DFT results

According to HSE06 hybrid DFT, cubic ordered Al$_{0.25}$In$_{0.75}$N in Pm$\bar{3}$m, no. 221 (remark: doubtful: the cell and its end members may not have kept one structure) has an E$_{mix}$ (ref. InN and AlN, both Fm$\bar{3}$m) of 200.5 meV per atom.